DFT results

Ta$_{3}$WCu$_{4}$Al$_{4}$ in Cm, #8, $\mathrm{Ti_{Ta}}$ (next to 7 Al, 5 Cu, 1 Ta and 3 W), 1 out of 9; HISS; density of states within about 0.4 eV of the Fermi level: 0.286 states/eV per atom
Sr$_{2}$Ag$_{3}$ZnAl$_{4}$ in C222, #21, $\mathrm{Mg_{Ag}}$ (4-fold site), 1 out of 9; HSE06; density of states within about 0.4 eV of the Fermi level: 0.392 states/eV per atom
Pd$_{2}$NiIn$_{3}$ in P4/mmm, #123; HSEsol; calculated band gap: 0.00 eV
VZn$_{8}$ in I4/mmm, #139; HSE06; density of states within about 0.4 eV of the Fermi level: 0.283 states/eV per atom; spin polarisation near the Fermi level: 5.32 %; largest spin moment on one atom: 2.323 μB
MnTa$_{2}$F$_{12}$ in P$\bar{1}$, #2, nanosheet, N = 2 layers; HSEsol; calculated band gap: 5.34 eV
B2 CoAl, $\mathrm{B_{Al}}$, 6.25% B doping; r2SCAN (remark: doubtful: the k-mesh, or the interpolation on it, may be too coarse); density of states within about 0.4 eV of the Fermi level: 0.446 states/eV per atom
BaGa4O7 in P63/m; HISS; hole mass (harmonic mean over directions): 1.381 m_e; shear modulus (Hill average): 76.50 GPa; Young's modulus (Hill average): 198.4 GPa; elastic constant C11: 272.2 GPa; elastic constant C12: 131.0 GPa; elastic constant C13: 89.26 GPa
SrLaPt$_{2}$P$_{2}$ in P6$_{3}$/mmc, #194, $\mathrm{Pt_{i}}^{×}$, supercell size: 48 atoms; HISS; density of states within about 0.4 eV of the Fermi level: 0.200 states/eV per atom
TiRhP(10$\bar{1}$0) surface in P$\bar{6}$2m, #189, thickness t = 10.8 Å; SevenNet-l3i5 (machine-learned potential); surface energy: 1.24 J/m2
ordered ZnS$_{0.25}$Se$_{0.75}$ in P$\bar{4}$3m, #215, $\mathrm{Cl_{S}}$, 1 out of 4; PBEsol; substitution energy: 1.46 eV
Ca$_{2}$CdI$_{6}$ in C2/m, #12, nanosheet, N = 3 layers; HISS; calculated smallest direct gap: 4.073 eV
Cu$_{2}$ZnSiS$_{3}$Te in Cc, #9; PBEsol; lattice constant a: 10.78 Å; lattice constant b: 7.684 Å; lattice constant c: 7.577 Å; density: 4.704 g/cm³; mean distance to the nearest neighbour: 2.265 Å; β of the conventional cell: 90.01 °
CaAuSb(11$\bar{2}$0) surface in P6$_{3}$mc, #186, thickness t = 4.6 Å; PBEsol; mean distance to the nearest neighbour: 2.767 Å; distance between the film's outermost nuclei: 2.683 Å; shortest distance between two atoms: 2.765 Å
IrCo2Ni, (11-20) film, about 8 Å thick, with Pt for the outermost Co; HISS (remark: doubtful: the cells may differ in a second way, such as a distortion that only some of them made, so their differences needn't come from the stated change); work function: 4.42 eV
CuIn$_{2}$AsS$_{2}$(100) surface in I$\bar{4}$m2, #119, thickness t = 10.2 Å; MS0 (remark: doubtful: it includes the strain energy of another functional's geometry); surface energy: 0.49 J/m2
SrAuBi in F$\bar{4}$3m, #216, $\mathrm{V_{Sr}}^{×}$, supercell size: 24 atoms; GAM; density of states within about 0.4 eV of the Fermi level: 0.437 states/eV per atom
USbAsO$_{6}$ in Cm, #8, nanosheet, N = 2 layers; HISS; calculated band gap: 3.51 eV
Y$_{6}$RuGa$_{2}$ in P$\bar{6}$2m, #189; SevenNet-l3i5 (machine-learned potential); bulk modulus: 64 GPa
BaRu$_{2}$O$_{6}$ in Pbam, #55; r2SCAN; density of states within about 0.4 eV of the Fermi level: 0.645 states/eV per atom
Ti4RuNi3Si4 in Pm; WC; density of states within about 0.4 eV of the Fermi level: 0.700 states/eV per atom
In$_{3}$Ga$_{3}$P$_{2}$Sb$_{4}$ in Cm, #8, $\mathrm{Al_{In}}$ (site 3 of 3), 1 out of 9; r2SCAN+SOC; density of states within about 0.4 eV of the Fermi level: 0.074 states/eV per atom
Ta$_{3}$NbV(010) surface in C2/m, #12, thickness t = 9.1 Å; r2SCAN; density of states within about 0.2 eV of the Fermi level: 1.384 states/eV per atom
CsHSe(11$\bar{2}$0) surface in R3m, #160, thickness t = 14.0 Å; sX-LDA; ionization energy: 5.02 eV
Cu$_{2}$BiInSe$_{4}$ in I$\bar{4}$2m, #121, $\mathrm{Ti_{Bi}}$, 1 out of 4; PBEsol (remark: doubtful); net spin moment of the cell: 0.111 μB; largest spin moment on one atom: 0.092 μB
HfPd2Sn, (110) film, about 9 Å thick; PBEsol; lattice constant a: 4.611 Å; lattice constant b: 6.521 Å; mean distance to the nearest neighbour: 2.746 Å; height between the outermost atoms: 7.223 Å
Ag5Al7 in Pm, Pt substituting for Ag (site 4 of 5), 1 in 10; PBEsol; density of states within about 0.4 eV of the Fermi level: 0.316 states/eV per atom
L12 CrPt$_{3}$ in Pm$\bar{3}$m, #221, $\mathrm{Nb_{Cr}}$, 1 out of 8; r2SCAN-L (remark: doubtful); net spin moment of the cell: 20.69 μB
Ti$_{4}$MnFe$_{2}$Pd in P4/mmm, #123; r2SCAN; density of states within about 0.4 eV of the Fermi level: 0.500 states/eV per atom
Cr5Ir in P4/mmm, neutral Cr vacancy (13-fold site), 24-atom cell; PBEsol; density of states within about 0.4 eV of the Fermi level: 1.001 states/eV per atom; spin polarisation near the Fermi level: 5.66 %; largest spin moment on one atom: 0.621 μB
MoAs2 in Cmc21, (100) surface, 9.7 Å film; r2SCAN+SOC (remark: doubtful: it includes the strain energy of another functional's geometry); surface energy: 1.89 J/m2
ordered BeS$_{0.5}$Se$_{0.5}$ in P$\bar{4}$m2, #115, $\mathrm{As_{S}}$, 25% As doping; r2SCAN; lattice constant a: 3.597 Å; lattice constant c: 4.987 Å; mean distance from the doped site to its 4 nearest neighbours: 2.220 Å; change in volume per atom: 2.253 %
RuRhCoAl3 in P3m1, Fe substituting for Al (next to 6 Al, 3 Co, 2 Rh and 3 Ru), 1 in 18; r2SCAN+rVV10 (remark: doubtful: it includes the strain energy of another functional's geometry); substitution energy: 1.41 eV